DFT results

Within RPA@PBEsol//r2SCAN+rVV10, the reaction HCl(g) → HCl(surface, split or whole) on initially bare bixbyite Y2O3(111), after adsorbing 9.3 HCl per nm² (1.94 nm² cell) (remark: not checked against measurements; a rebuilt layer, which a real surface needn't reach) is found to have a mean reaction energy (from zero up to this coverage) of -1.57 eV. Within harmonic transition-state theory on RPBE//rev-vdW-DF2, the reaction SiCl2I* → SiClI* + Cl* on Si-terminated TaSi2(10-12) is found to have a log10 of the forward rate constant in s⁻¹ (200 °C) of 10.8, a log10 of the forward rate constant in s⁻¹ (300 °C) of 11.1, a log10 of the forward rate constant in s⁻¹ (400 °C) of 11.3 and a log10 of the backward rate constant in s⁻¹ (300 °C, per site at unit coverages) of 10.8. Within harmonic transition-state theory on optB88-vdW//rev-vdW-DF2, decomposition of adsorbed Mo(C2H5)F4 to adsorbed MoF4 and adsorbed C2H5 on the Mo(110) surface (remark: the same calculation in rev-vdW-DF2 missed its lab check on barriers; DFT didn't follow the whole path) is found to have a log10 of the forward rate constant in s⁻¹ (200 °C) of 11.3, a log10 of the forward rate constant in s⁻¹ (300 °C) of 11.7, a log10 of the forward rate constant in s⁻¹ (400 °C) of 11.9 and a log10 of the backward rate constant in s⁻¹ (300 °C, per site at unit coverages) of 5.3. Within RPBE on rescaled r2SCAN geometries, a free-standing 1.27 nm diameter [111] nanowire of AlNi (Pm-3m) (54 atoms per repeat, as Al27Ni27) (remark: this method missed its lab check on elements' work functions) is found to have a work function of 4.55 eV. Within r2SCAN on r2SCAN+rVV10 geometries, a surface O atom (bonded to Si, and to C of the adsorbate; 0.2 Å below the adsorbate-free surface's top heavy atom) beside reacted acetone (inserted into a surface Si-O bond) on dried amorphous SiO2, with strained, exposed Si and 1.4 free OH per nm² (coverage 0.69 per nm²) (remark: one small patch, and a learned potential made the glass; the surface is metastable, as it has a lower form; other products may be lower) is found to have a Bader charge of O (ground state) of -1.39 e and a Bader charge of O (with the core hole, counting its charge) of -0.78 e. Within ωB97X-D3(BJ), the transition state of the gas-phase oxidative addition RhCl(PF3) + CH3CH2I → Rh(C2H5)ClI(PF3) (triplet path) is found to have a C-I distance (breaking bond) of 2.49 Å, a C-I Mayer bond order (breaking bond) of 0.52, a Rh-C distance (forming bond) of 2.12 Å, a Rh-C Mayer bond order (forming bond) of 0.59, a Rh-I distance (forming bond) of 2.63 Å and a Rh-I Mayer bond order (forming bond) of 0.78. YPb3 (Pm-3m) (r2SCAN structure) was studied in HSE06, where its product ρλ of resistivity and mean free path (constant mean free path) equals 10.0 ×10⁻¹⁶ Ω m². Within PBEsol on HSE06 geometries, Mn at the Ga position (Mn_Ga) in wurtzite GaN (charge -1, spin 5/2, about C3v symmetry, nucleus: Mn with 4 N at 2.07 to 2.08 Å, part of the defect and with the most spin) (remark: not checked against measurements) is found to have a quadrupole coupling eQVzz/h of ⁵⁵Mn of 0.69 MHz. an isolated pair of neutral Co and Kr atoms (lowest electronic state found, the interaction energy over the bare nuclei's repulsion) was studied in scalar-relativistic r2SCAN (remark: not checked against measurements; r2SCAN's free Co atom has a configuration that isn't the lowest in CCSD(T)), where its screening function (2.6 Å apart) equals 6.46e-06 and its screening function (2.8 Å apart) equals -2.25e-06. An inhibitor layer of hexanethiol (bound by HexSH → C6H13S* + H*, opening a bond of the surface) on amorphous Si3N4 with 4.3×10¹⁴ cm⁻² NH2 and 4.3×10¹⁴ cm⁻² NH (1.16 nm² cell) was studied in ωB97M-V//r2SCAN+rVV10 (remark: r2SCAN+rVV10 missed its lab check on layers' densities and losses; one patch of a glass that a learned potential made; sensitive to the site; the slab has a lower form; this layer may not form), where its reaction energy per added molecule (from 0 to 0.9 per nm²) equals -1.62 eV, its reaction energy per added molecule (from 0.9 to 1.7 per nm²) equals -1.18 eV, its reaction energy per added molecule (from 1.7 to 2.6 per nm²) equals -0.70 eV and its reaction energy per added molecule (from 2.6 to 3.4 per nm²) equals 0.01 eV. The etch step (*Si)SiH2(OH) + HCl(g) → *SiH + SiH2Cl(OH)(g) (HCl breaking the last Si-Si back bond) on H-covered Si(111) with one adatom bound to each topmost Si (1.15 nm² cell) was studied in HSE06-D3(BJ)//r2SCAN+rVV10 with a CCSD(T) cluster correction (remark: not checked against measurements), where its adsorption energy before reaction (negative if bound) equals -0.29 eV, its reaction energy (from the separated reactants to the separated products) equals -0.74 eV, its reaction energy (from the separated reactants to the adsorbed products, before desorption) equals -1.01 eV and its desorption energy of the gaseous product equals 0.27 eV. Sb at the Zr position (Sb_Zr) in m-O2Zr (charge 0, spin 1/2, about C1 symmetry, nucleus: O with 3 Zr at 2.11 to 2.22 Å, 2.55 Å from the atom with the most spin) was studied in r2SCAN on HSE06 geometries (remark: this charge is never the stable one), where its net spin on the atom (in its Voronoi cell) equals 0.045 electrons.